When a C atom (in C6H18HfN3; bonded to 3 H and C; one of 2 alike) of the adsorbed product of the step O-Hf(NEtMe)3* + NH3 → O-Hf(NH2)(NEtMe)2* + HNEtMe (earlier: Hf(NEtMe)4 binds at O-H and loses NEtMe as HNEtMe) on α-cristobalite SiO2(101) with 4.9 Q³ silanols/nm² (θ = 0.61 nm⁻²) is calculated with r2SCAN ΔSCF on r2SCAN+rVV10 geometries (remark: not checked against measurements; the product may have lower forms), the core-level C 1s binding-energy shift (relative to C bonded to 3 H and C in gaseous Hf(NEtMe)4) is -0.35 eV, the initial-state part of the C 1s shift (relative to C bonded to 3 H and C in gaseous Hf(NEtMe)4) is 0.25 eV and the final-state (screening) part of the C 1s shift (relative to C bonded to 3 H and C in gaseous Hf(NEtMe)4) is -0.60 eV.